| crystal | space group | system | functional | remark | result |
|---|---|---|---|---|---|
| gas-phase formation of the bare Co⁺ ion via e⁻ + Co(CO) → Co⁺ + CO + 2e⁻ | - | - | ωB97M-V//ωB97X-D3(BJ) | not checked against measurements; unsure, as CCSD(T) disagrees; spin-contaminated | thermochemical threshold energy at 0 K 8.25 eV |
| substitutional nitrogen impurity (N_O) in amorphous In-Ga-Zn-O of composition In:Ga:Zn = 4:2:3 | - | at an O site originally bonded to Zn at 2.08 Å, In at 2.11 Å, In at 2.18 Å, In at 2.21 Å | HISS | a learned potential made the glass; not checked against measurements, and a related check on crystals missed; one site in one model | transition level below conduction band (+1/-1) 1.17 eV; transition level above valence band (+1/-1) 1.85 eV |
| surface reaction SiF3N(CH3)2(a) → N(CH3)2(a) + SiF3(a) on Si-terminated MnP-structured RhSi(011) (axes b < a < c) | - | - | harmonic transition-state theory on RPBE//rev-vdW-DF2 | - | log10 of the backward rate constant in s⁻¹ (300 °C, per site at unit coverages) 1.4; log10 of the reaction probability per collision from the gas (300 °C) -11.7 |
| clean TiN(100) slab | - | surface Ti atom (bonded to 5 N, and to N of the adsorbate; 0.1 Å below the adsorbate-free surface's top heavy atom) beside intact adsorbed trimethyl(pyrrolidino)silane, coverage 0.86 per nm² | RPBE ΔSCF on r2SCAN+rVV10 geometries | its lab check passed, but had no case like this | core-level Ti 2p3/2 binding-energy shift (relative to the substrate's own line) 0.14 eV |
| low-density amorphous InGaZnO4 (5.24 g/cm³) with an O vacancy | - | 168-atom sample no. 4 | DFT-r2SCAN | a learned potential made the glass; not checked against measurements | mean energy over all O sites, relative to the most stable form found (charge +2, each only locally relaxed) 2.00 eV; standard deviation of the energy over all O sites (charge +2, each only locally relaxed) 0.94 eV |
| ruthenium monosilicide | Pm-3m, No. 221 | slip on (110) with slip vector [001] | DFT-r2SCAN | - | slip vector length 2.914 Å |
| gaseous TaO(OMe)⁻ | - | doublet, anion of: methoxooxotantalum | ωB97X-D3(BJ) | - | Hirshfeld charge on the Ta atom -0.15 e; Hirshfeld charge on the lone O on the central Ta -0.53 e; Hirshfeld charge on the methoxo ligand -0.32 e; Hirshfeld spin population on the Ta atom 0.99; Hirshfeld spin population on the lone O on the central Ta -0.01; Hirshfeld spin population on the methoxo ligand 0.02 |
| the gas-phase dissociation SiF3(NCO)⁺ → SiF3 + NCO⁺ | - | - | ωB97M-V//ωB97X-D3(BJ) | not checked against measurements | dissociation energy at 0 K 5.33 eV |
| 4H-BaZrO3 | - | stress-free | DFT (LDA) | not checked against measurements; the 4H hexagonal cell's phonons weren't tested | energy relative to the perovskite phase 691.8 meV per formula unit |
| In-Ga-Zn oxide (amorphous, 1:3:2 metal atomic ratio) | - | O atom (bonded to 1 In and 2 Ga at 1.84 to 2.16 Å), defect-free, quenched sample 4 | HSE06 on r2SCAN geometries | such values missed their lab check; a learned potential made the glass | quadrupole coupling C_Q of ¹⁷O 5.61 MHz |
| OH-functionalized amorphous SiO2 at 4.1 OH/nm² | - | etch step (*O)3SiF + HCOOH(g) → (*O)2SiF(OCHO) + *OH (HCOOH breaking the Si-O back bond), at the Si that starts bonded to F at 1.59, O at 1.60, O at 1.61 and O at 1.63 Å, whose 1.63 Å bond breaks, 1.45 nm² cell | RPBE//r2SCAN+rVV10 | r2SCAN+rVV10 missed its lab check on barriers; one patch of a glass that a learned potential made; one site of one small amorphous model; the reference surface relaxed to a lower form; the surface is metastable, as it has a lower form | activation barrier (from the adsorbed state) 1.24 eV; transition-state energy (relative to the separated reactants) 1.20 eV; reverse barrier 1.68 eV |
| Al-doped polar orthorhombic HfO2 (Pca2₁) with Al on 6.25% of cation sites and charge-compensating vacancies on 1.56% of O sites | - | (001) film at 0% biaxial strain, one quasi-random Hf30Al2O63 cell, uniform polarization reversal through the tetragonal structure | r2SCAN+rVV10 | this method missed its lab check; the tetragonal structure is distorted; real films switch at far lower fields | intrinsic coercive field from the path's steepest slope (forward) 11.7 MV/cm; intrinsic coercive field from the path's steepest slope (backward) 8.6 MV/cm |
| MoOCl3 + AlH3 → MoH(O)Cl2 + AlH2Cl (gas-phase ligand exchange) | - | - | PBE0-D3(BJ)//ωB97X-D3(BJ) | not checked against measurements | reaction enthalpy at 298 K -72.9 kJ/mol |
| InP | F-43m | under a constant hydrostatic tension of 2 GPa, in tension along [111], other stresses relaxed, stress and strain counted from the hydrostatic state | DFT-r2SCAN | - | transverse strain (perpendicular to the load and to [1-10], at 15% tensile strain) -1.5 %; transverse strain (perpendicular to the load and to [1-10], at 16.2% tensile strain) -1.4 %; transverse strain (perpendicular to the load and to [1-10], at 17.5% tensile strain) -1.3 % |
| free-standing (001) slab of polar orthorhombic (Pca21) Hf0.5Zr0.5O2 with 2 cation layers | - | polar axis c, Hf and Zr in alternate planes, with 2 H2O taken up on each face per 26 Å² cell | r2SCAN on r2SCAN+rVV10 geometries | not checked against measurements | energy of the crystal that it was cut from relative to the bulk monoclinic (P21/c) phase 55.3 meV per cation |
| a-Al2O3 with an OH site density of 7.2 sites/nm² | - | reaction HfCp2Cl2 → Hf(C5H5)2Cl* + Cl* (HfCp2Cl2 = dichlorobis(cyclopentadienyl)hafnium), 1.11 nm² cell, gas at 10 Pa | transition-state theory on r2SCAN+rVV10 | this method missed its lab check on sticking probabilities; one patch of a glass that a learned potential made; the slab has a lower form | log10 of the prefactor of the reaction from the adsorbed state in s⁻¹ (250 °C) 12.4; log10 of the rate constant of the reaction from the adsorbed state in s⁻¹ (250 °C) 10.8 |
| Wulff-shaped particle of brookite (Pbca) TiO2 | - | with water at a chemical potential of -1.0 eV from a free molecule's energy at 0 K, from bulk and surface energies alone | r2SCAN on r2SCAN+rVV10 geometries | the same calculation in r2SCAN+rVV10 missed its lab check; probably wrong, as the bulk phases come out in the wrong order | equivalent sphere diameter above which it is more stable than the rutile (P42/mnm) phase (at that phase's density) 9.3 nm |
| AlN (wurtzite), In content 50% of cation sites | - | stress-free, one quasi-random Al24In24N48 cell | DFT-HSE06 | the same calculation in r2SCAN+rVV10 missed its lab check | optical permittivity perpendicular to c 5.18; optical permittivity along c 5.38 |
| gas-phase dissociative electron attachment e⁻ + BMe(OEt) → B(OEt)⁻ (as loosely held pieces) + CH3 | - | - | PBE0-D3(BJ)//ωB97X-D3(BJ) | not checked against measurements | thermochemical threshold energy at 0 K 1.77 eV |
| CO2/Cu2O(111) adsorption system with a bare substrate | - | coverage 0.81 per nm², intact | r2SCAN+rVV10 | distant slab atoms move, so it may depend on the cell's size; the surface is metastable, as it has a lower form | adsorption energy (negative if bound) -0.38 eV |
| rutile-structured TiO2 with Ti-site co-substitution of 1 Y and 1 P per 8-f.u. supercell | - | lowest arrangement found, stress-free, space group P1, the ideal rutile cell's axes a ≤ b, single domain at 0 K and fixed strain | DFT-PBEsol | the same calculation in r2SCAN+rVV10 missed its lab check; the cell is polar, so this may be a frozen ferroelectric's response; undoped rutile TiO2 comes out much too soft | lowest principal static permittivity 39.7; middle principal static permittivity 45.9; highest principal static permittivity 55.0 |
| Ta-terminated rock-salt TaN(111) / hcp Ru(0001) junction | - | listed from the bottom up, matched at 3:4 surface cells, strained by up to 0.2%, each crystal's close-packed rows turned from the last one's by 30° | DFT-r2SCAN | this method missed its lab check; an idealized interface | work of adhesion (between the lower TaN and the upper Ru) 5.83 J/m² |
| W(110) + 0.9 F nm⁻² (terrace) | - | etch step *W + *F → WF(g) (the W is an adatom, and takes F from the terrace), 1.13 nm² cell | RPBE//r2SCAN+rVV10 | not checked against measurements; a structure isn't fully relaxed; the open-shell product is less sure | desorption energy of the gaseous product 5.62 eV |
| gaseous B(OMe)2 | - | name: dimethoxoboron | ωB97X-D3(BJ) | - | zero-point energy 2.404 eV |
| amorphous In-Ga-Zn oxide (In:Ga:Zn = 10:1:1) | - | O atom (bonded to 4 In; 3.32 Å from the defect) at interstitial H (charge -1; as H on metal; nearest metals In at 1.7 Å, In at 2.2 Å, Zn at 2.3 Å, Zn at 3.4 Å and In at 3.5 Å) | DFT-r2SCAN | such values missed their lab check; a learned potential made the glass; usually not the lowest form at this charge; includes a lasting rearrangement of the glass | quadrupole coupling C_Q of ¹⁷O -1.59 MHz; field-gradient asymmetry η 0.75 |
| B_Ga at the 180° (10-10) domain wall in wurtzite GaN | - | the zigzag inversion boundary IDB*, charge 0, one defect per 99 Å² of wall, wall moving held flat | HSE06 on r2SCAN+rVV10 geometries | not checked against measurements | barrier for the wall to step through the defect (easier direction) 3.166 eV; barrier for the wall to step through the defect (harder direction) 3.186 eV; highest overall climb for the wall to pass the defect (easier direction) 3.615 eV; highest overall climb for the wall to pass the defect (harder direction) 3.615 eV; barrier for the same area of wall without the defect 3.425 eV |
| Nb7BaO9 | P4/mmm, No. 123 | r2SCAN structure | LAK + Boltzmann transport with a constant mean free path | not checked against measurements | transverse orbital magnetoresistance Δρ/ρ (averaged over three axes, with field times mean free path at 100 T nm) 2.2 %; transverse orbital magnetoresistance Δρ/ρ (averaged over three axes, with field times mean free path at 1000 T nm) 77 %; longitudinal orbital magnetoresistance Δρ/ρ (averaged over three axes, with field times mean free path at 100 T nm) 1.0 %; longitudinal orbital magnetoresistance Δρ/ρ (averaged over three axes, with field times mean free path at 1000 T nm) 15 % |
| dissociation of adsorbed SiBrCl2 into adsorbed SiBrCl and Cl on Si/Ti-terminated C54 TiSi2(131) (a < b < c setting) | - | - | optB88-vdW//rev-vdW-DF2 | not checked against measurements | reaction energy (each species adsorbed separately) -1.16 eV |
| reaction Si(OH)F2-SiH3 + H2O (Si-Si cleavage, aqueous, Si cluster model) | - | 3 further explicit waters, in pure water, an alternative to the lowest path found, associative path | PBE0-D3(BJ)/SMD//B3LYP-D4 | this method missed its lab check | Gibbs energy barrier at 25 °C (largest rise from the reactants or any minimum reached first) 92.1 kJ/mol |
| a free-standing (-111) film of 3 cation layers cut from monoclinic (P21/c) ZrO2 | - | with 4 × (O replaced by 2 F) on each face per 44 Å² cell | r2SCAN on r2SCAN+rVV10 geometries | not checked against measurements | surface energy (mean of both faces, relative to the crystal and free HF and H2O at 0 K) -1.28 J/m²; energy relative to the bulk monoclinic (P21/c) phase and free HF and H2O at 0 K -590.0 meV per cation; energy change from the bare film (per O replaced by 2 F, taking up HF and giving off H2O, negative if favorable) -1.676 eV; magnitude of the difference between its faces' vacuum levels 0.00 eV |
| hexagonal La2O3 | P-3m1 | Ge on La's site next to a vacancy of O, in its lowest form at each charge | DFT-r2SCAN | not checked against measurements | lowest principal value of the elastic dipole (positive if it expands the crystal) (charge +3, Fermi level at the valence band top) -10.3 eV; middle principal value of the elastic dipole (positive if it expands the crystal) (charge +3, Fermi level at the valence band top) -5.5 eV; highest principal value of the elastic dipole (positive if it expands the crystal) (charge +3, Fermi level at the valence band top) 9.9 eV |
| cadmium sulfide | P63mc, No. 186 | inversion boundary (IDB* model) with (11-20) boundary plane | LDA on r2SCAN geometries | not checked against measurements | fault energy 144 mJ/m² |